Calculated properties

According to HSE06, chromium nickel selenide (CrNiSe2) in P-3m1 has a highest spin moment of any atom of 3.260 Bohr magnetons.